With DFT-HSE06, we obtain for $\mathrm{Mg_{Ti}}$ in rhombohedral barium titanate a highest stable defect charge state of 1 e and a lowest stable net charge of -2 e.

Calculations on $\mathrm{Ag_{i}}$ in HfZrO$_{4}$ (HZO) (P2$_{1}$, #4) (ordered alloy) with DD-RSH-CAM (remark: a further charge may be stable; a lower state may be missing; the carriers may be the host's own; this method missed its lab check) yield a highest stable defect charge state of 3 e and a lowest stable net charge of -1 e.

With DFT-HSE06, we obtain for $\mathrm{Pd_{Zn}}$ in zinc-blende ZnSe a highest stable defect charge state of 1 e and a lowest stable net charge of -1 e.

Calculations on $\mathrm{Na_{Be}}$ in wurtzite beryllium oxide with r²SCAN with HSE06 band edges (remark: a further charge may be stable; this method missed its lab check) yield a highest stable defect charge state of 0.00 e and a lowest stable net charge of -1 e.

Calculations on $\mathrm{Ge_{Zn}}$ in ZnMgSe$_{2}$ (P$\bar{4}$m2, #115) (ordered alloy) with DFT-HSE06 yield a highest stable defect charge state of 2 e and a lowest stable net charge of 0.00 e.

Calculations on Ge on Cd's site in Mg3CdTe4 (P-43m) (an ordered alloy) with DD-RSH-CAM yield a highest stable defect charge state of 2 e and a lowest stable net charge of -1 e.

With DD-RSH-CAM, we obtain for $\mathrm{Re_{Al}}$ in Al$_{3}$GaP$_{4}$ (P$\bar{4}$3m, #215) (ordered alloy) a highest stable defect charge state of 2 e and a lowest stable net charge of -1 e.

Calculations on $\mathrm{C_{i}}$ in 3R-molybdenum disulfide with r²SCAN+rVV10 with HSE06 band edges (remark: a lower state may be missing) yield a highest stable defect charge state of 0.00 e and a lowest stable net charge of -2 e.

With r²SCAN with HSE06 band edges, we obtain for $\mathrm{C_{P}}$ in AlGa$_{3}$P$_{4}$ (P$\bar{4}$3m, #215) (ordered alloy) (remark: this method missed its lab check) a highest stable defect charge state of 0.00 e and a lowest stable net charge of -1 e.

With DD-RSH-CAM, we obtain for $\mathrm{Ca_{Bi}}$ in paraguanajuatite (bismuth selenide) (remark: this method missed its lab check) a highest stable defect charge state of 0.00 e and a lowest stable net charge of -1 e.

Calculations on interstitial Mo in zinc-blende CdTe (F-43m) with DD-RSH-CAM (remark: a lower state may be missing; a charge may not be stable; a further charge may be stable; this method missed its lab check) yield a highest stable defect charge state of 3 e.

Calculations on Cd on Al's site in Al8SbAs7 (F-43m) (an ordered alloy, on the 16e site with 3 As + 1 Sb neighbours at a mean 2.49 Å) with r²SCAN with HSE06 band edges (remark: a further charge may be stable; this method missed its lab check) yield a highest stable defect charge state of 0.00 e and a lowest stable net charge of -1 e.

With DD-RSH-CAM, we obtain for $\mathrm{Si_{Ga}}$ in AlGaSb$_{2}$ (P$\bar{4}$m2, #115) (ordered alloy) (remark: this method missed its lab check) a highest stable defect charge state of 1 e and a lowest stable net charge of 0.00 e.